First-principles data

According to PBE0-D3(BJ) on r2SCAN+rVV10 geometries, the reaction Si-N + H2 → Si-H + H-N of one molecule with one Si-N bond in Hf2Si2O5N2 in the amorphous state (one representative 1.69 Å bond, attacked Si coordinated by 2 O and 2 N, leaving N by 3 Si at 120° and 151° to that bond) (remark: the same calculation in r2SCAN+rVV10 missed its lab check on reaction energies; a learned potential made the glass; other bonds change too; the search is unsure in glasses with a metal; the attacked bond doesn't fully break) has an energy of the product minus that of the free molecule plus the empty glass of 1.40 eV.